film of GeO<sub>2</sub> (100) [P4<sub>2</sub>/mnm] on Sc<sub>2</sub>Si<sub>2</sub>O<sub>7</sub> (110) [C2/m] / r2SCAN+rVV10 / work of separation per unit area: 0.275 J/m^2 / shortest interfacial contact distance: 2.54 Å / interface dipole Δ: -0.270 eV
Fm-3m Pt(100) on I4/mcm BaTe2(112), fit 2 / r2SCAN+rVV10 / shortest interfacial contact distance: 2.55 Å / interface dipole Δ: 1.91 eV
CaEuAgSi<sub>3</sub> (Fmmm, No. 69), (110)-oriented surface / r2SCAN / work function: 3.52 eV
W2N3 (Cm) / r2SCAN / enthalpy of formation: -0.56 eV per atom
film of Au (110) [Fm-3m] on Sb<sub>2</sub>Se<sub>3</sub> (100) [Pnma] / r2SCAN+rVV10 / shortest interfacial contact distance: 2.56 Å / interface dipole Δ: 0.545 eV
AlP/AlAs heterojunction (substrate: GaAs<sub>0.375</sub>P<sub>0.625</sub>(001)) / HSE06 with spin–orbit coupling / conduction band lineup (AlAs measured from AlP): 0.214 eV / valence band lineup (AlP measured from AlAs): -0.608 eV / theoretical bandgap of AlP: 2.15 eV / theoretical bandgap of AlAs: 1.76 eV
Fm-3m Mg2Si(110) on Fd-3m Ge(110), fit 3 / r2SCAN+rVV10 / work of separation per unit area: 1.63 J/m^2 / shortest interfacial contact distance: 2.43 Å / interface dipole Δ: -0.735 eV
CaIr/ZrO<sub>2</sub> / r2SCAN (remark: a learned potential made the glass; this method failed a lab check: effective work function on HfO₂) / EWF: 3.60 eV
Si<sub>0.7</sub>Tb<sub>0.3</sub>O<sub>1.59</sub>N<sub>0.18</sub> deposited on GaN / dielectric-dependent PBE0 (remark: a learned potential made the glass; 4f levels left out) / theoretical gate dielectric bandgap: 7.10 eV
film of LaOF (001) [P4/nmm] on ScPdSb (100) [F-43m] / r2SCAN+rVV10 / work of separation per unit area: 1.28 J/m^2 / shortest interfacial contact distance: 2.07 Å / interface dipole Δ: -0.877 eV
film of LaGa<sub>2</sub> (0001) [P6/mmm] on SiO<sub>2</sub> (100) [P4<sub>3</sub>2<sub>1</sub>2] / r2SCAN+rVV10 / shortest interfacial contact distance: 2.31 Å / interface dipole Δ: -1.32 eV
film of SrPd<sub>5</sub> (10-10) [P6/mmm] on AlInAs<sub>2</sub> (100) [P-4m2] [zincblende (110)] / r2SCAN+rVV10 (remark: this method failed a lab check: work of separation) / work of separation per unit area: 2.76 J/m^2